First-principles data

formula & space group & system & method & remark & E_surf [J/m2] \\
\hline
Ge3 La3 Pd1(100) slab & Imm2 & 10.6 Å thin film & BEEF-vdW & doubtful: it includes the strain energy of another functional's geometry & 0.9 \\